With DFT (r2SCAN), we obtain for an aluminum–lutetium defect pair (AlHf–LuHf) in monoclinic HfO2 an E_rel (lowest found at r = 4.54 Å, q = -2, zero at the nearest pair) of 0.14 eV.
Calculations on a calcium–germanium defect pair (CaGa–GeGa) in wurtzite GaN [P6_3mc] with DFT (r2SCAN) yield an E_rel (lowest found at r = 4.5 Å, q = 0, zero at the nearest pair) of 0.22 eV.
With DFT (r2SCAN), we obtain for a magnesium–magnesium defect pair (MgAl–MgAl) in w-AlN an E_rel (lowest found at r = 4.37 Å, q = -2, zero at the nearest pair) of -0.27 eV.
Calculations on a gallium–tin defect pair (GaAs–SnGa) in zinc-blende GaAs [F-43m] with DFT (r2SCAN) (remark: Ga_As–Sn_Ga(-1) can rearrange into a lower defect) yield an E_rel (lowest found at r = 4.7 Å, q = -1, zero at the nearest pair) of 0.59 eV.